Formula; Case; Theory; Remark; Shift on doping of the fourth-lowest level into which the conduction band edge splits [eV]; Spectral weight of the fourth-lowest level into which the conduction band edge splits [%]
4H-SiC (P63mc) with Sn on 6.25% of the Si sites (3.0×10²¹ cm⁻³); periodic array of neutral dopants, site beside 4 C (hexagonal), at the undoped r2SCAN lattice, site symmetry 3m, no spin-orbit coupling; LAK on r²SCAN geometries; "not checked against measurements; another form is close in energy, and other methods may prefer it"; 0.328; 8